Calculated properties

formula & symmetry & system & functional & result & observed \\
\hline
monoclinic In2Ga3AlN6 & Pm & (001) plane strained biaxially by +1.5%, remaining dimensions unchanged & HSE06@PBE & calculated band gap 1.5 eV & - \\
rock-salt germanium monosulfide & Fm-3m & - & DFT-PBE & heat of formation -0.2 eV atom⁻¹ & GeS (Pnma): formation enthalpy = -69 kJ/mol (298 K) \\